GGA-PBEsol run on orthorhombic PtSi (space group Pnma), +4.5% shear strain between [010] and [100] finished: density of states within about 0.2 eV of the Fermi level = 0.240 states/eV per atom, energy relative to the unstrained cell = 5.677 meV/atom, shear stress = 2.626 GPa